We ran PBEsol on HSE06 geometries on Fe at an interstitial site (Fe_i) in 4H-silicon carbide (4H polytype, charge state +1, S = 3/2, approximately C_3v symmetry) and found that its net spin on all the C atoms is 0.48 electrons, its net spin on all the Fe atoms is 2.26 electrons and its net spin on all the Si atoms is 0.26 electrons.